Task: estimate the r2SCAN+rVV10, against HSE06's band edges result for arsenic-site germanium (Ge_As) in cubic In3AlAs4 (P-43m).
Answer: defect's classical barrier to capture 0.76 eV and peak energy of the acceptor's emission 0.70 eV

Q: What does r2SCAN, against HSE06's band edges give for oxygen-site nitrogen (N_O) in tetragonal yttrium oxide fluoride (P4/nmm)?
A: The defect's classical barrier to capture is 1.43 eV and the peak energy of the acceptor's emission is 2.88 eV.

Task: estimate the the study of a defect (r2SCAN+rVV10, against HSE06's band edges, with one trapped carrier's self-interaction removed) result for tellurium-site antimony (Sb_Te) in rhombohedral RbYTe2 (R-3m).
Answer: defect's classical barrier to capture 0.71 eV, peak energy of the acceptor's emission 0.96 eV and defect's formation energy in mid-gap, under the growth that favours it 0.73 eV